Calculated properties

Within transition-state theory on r²SCAN+rVV10 (no better than guessing on published processes), the initial uptake of dichlorobis(cyclopentadienyl)hafnium after the inhibitor butanethiol (100 Pa; a layer with a one-molecule gap in each cell wherever it stays) on clean (111) surface of copper in comparison with amorphous SiO2 bearing 4.1 OH per square nanometer (at 10 Pa precursor) (remark: this method missed its lab check on sticking probabilities; first steps on ideal surfaces, not a film's selectivity; one patch of a glass that a learned potential made; the limits are for a further step that takes 1 s or no time; the reference surface relaxed to a lower form; the slab has a lower form; this approach missed its lab check on selectivity; uptake on Cu(111) is rough; uptake on SiO2 may be too low) is found to have a lower limit of log10 of the uptake-rate ratio Cu(111)/SiO2 at 150 °C of -31.1, a lower limit of log10 of the uptake-rate ratio Cu(111)/SiO2 at 250 °C of -25.5, an upper limit of log10 of the uptake rate on Cu(111) over that on SiO2 at 150 °C of -26.1 and an upper limit of log10 of the uptake rate on Cu(111) over that on SiO2 at 250 °C of -20.7.